Computed values

sphalerite-type AlN with Mg and Hf occupying 12.5% and 12.5% of the cation sublattice, respectively (fully relaxed Al36Mg6Hf6N48 supercell, one special quasi-random structure) was studied in LDA (remark: not checked against measurements), where its energy referenced to the wurtzite polymorph equals 49.1 meV per formula unit. The band of the bend of OH bonded to Si (4 modes per cell) at the reacting site after the step O-H* + SiMe3Cl → O-SiMe2Cl* + CH4 on α-cristobalite SiO2(101) surface with 4.9 single silanol groups per nm² (cell covering 1.6 square nanometres) was studied in GGA-PBEsol (remark: not checked against measurements; the product may have lower forms), where its infrared intensity per cell for polarization perpendicular to the surface equals 180 km/mol. conversion of the ring species cyclo[CCHCHCHCH]* to cyclo[CCCHCHCH]* with release of H* onto Al/Ir-terminated IrAl(110) was studied in rev-vdW-DF2 (remark: this method missed its lab check), where its Ea from the adsorbed reactant equals 0.47 eV. a vacuum-separated ZrO2 (110) slab containing 12 cation layers and constructed from the monoclinic structure (space group P21/c) (pristine surface) was studied in one-shot HSE06 on r²SCAN+rVV10 orbitals and geometries (remark: not checked against measurements), where its surface energy σ (mean of both faces) equals 1.38 J m-2 and its energy with respect to the bulk monoclinic (P21/c) phase equals 275.6 meV per cation. Mg at the Ga position in beta-gallium oxide (charge +1, spin 1, on the Ga site with 6 O at a mean 2.00 Å, about C1 symmetry, nucleus: Ga with 4 O at 1.82 to 1.90 Å, 4.3 Å from the atom with the most spin, mean of 2 alike) was studied in HSE (remark: the isotropic part lacks core polarization), where its gallium-69 hyperfine parameter along the principal axis of weakest coupling equals -20.3 MHz, its middle principal value of A(⁶⁹Ga) by magnitude equals -21.1 MHz and its principal value of A(⁶⁹Ga) with the greatest magnitude equals -21.6 MHz. A suspended (110)-oriented film, 0.8 nm in thickness, of cubic CoAl (cobalt aluminide) (#221) (at 300 K, for charge transport in the [001] direction in a slab of 4 atomic planes) was studied in RPBE on rescaled PBEsol geometries (remark: not checked against measurements), where its width-normalised Sharvin conductance GSh/W equals 9.23 G₀/nm, its specific ballistic conductance Gb/A equals 0.880 ×10¹⁵ S/m², its bulk-normalized ballistic conductance per area equals 1.88 and its electrical conductivity normalized to the bulk value for the same constant relaxation time equals 1.44. Within r²SCAN + SOC + Boltzmann transport with a constant relaxation time, monoclinic La7Os4C9 (#12) (crystal structure from r²SCAN, cell edges b, c, a in order of increasing length) (remark: the same calculation in r2SCAN missed its lab check on Hall coefficients for a constant mean free path) is found to have a directionally averaged low-field Hall coefficient R0 at T = 295 K of 8.82 ×10⁻¹⁰ m³/C. Within r²SCAN+rVV10, the P21/c monoclinic phase of ZrO2 with Sc dopants at 6.25% of cation sites and charge-neutralizing O vacancies at 1.56% of sites (lattice-matched to the polar phase's (001) plane under +3% biaxial strain, own minimum-energy orientation, cation disorder from a single Zr30Sc2O63 SQS) (remark: not checked against measurements) is found to have an energy referenced to the polar Pca21 film of -97.5 meV per formula unit. Within rev-vdW-DF2, the reaction Ir(EtCp)(cod)* → Ir(cod)* + (EtCp)* on Ir(111) precovered with 1.2 (EtCp) per nm² (1.61 nm² cell, cod: 1,5-cyclooctadiene) (remark: this method missed its lab check on clean surfaces' barriers; the barrier may be too high, as the path starts above the reactants' lowest state; the saddle is mainly another motion than the bond's breaking; it binds differently on the clean surface; the clean surface's value is doubtful) is found to have a transition-state destabilization relative to the clean surface, both energies referenced to the gas (positive = less stable) of 0.40 eV. the fluorine-on-oxygen substitutional defect in InGaZnO4 (amorphous, low density, 4.75 g/cm³) (former O site (originally 2 × Ga at 1.84/2.02 Å, 1 × In at 2.25 Å, 1 × Zn at 2.35 Å)) was studied in HSE (remark: a learned potential made the glass; not checked against measurements; one site in one model; includes a lasting rearrangement of the glass), where its E_CBM - E(-/+) equals -0.44 eV. gaseous IrCl(CO)2 (name: dicarbonylchloroiridium) was studied in ωB97X-D3(BJ), where its interatomic distance d(Ir-Cl) equals 2.232 angstrom, its distance from central Ir to ligand C equals 1.824 angstrom, its angle subtended at Ir by two C atoms equals 83 degrees and its θ_C-Ir-Cl equals 138 degrees. Within DD-PBE0 on HSE06 geometries, a Fe–H defect pair (Fe_Ga–H_i) in wurtzite gallium nitride (#186) (charge +1, spin 5/2, about C3v symmetry, nucleus: Ga with 4 N at 1.94 to 1.95 Å, 3.32 Å from the atom with the most spin, mean of 6 alike) (remark: the isotropic part lacks core polarization) is found to have an A_iso(⁶⁹Ga) of 9.15 MHz and a Ga-69 dipolar hyperfine constant A_dip (A∥ = A_iso + 2A_dip) of 1.37 MHz.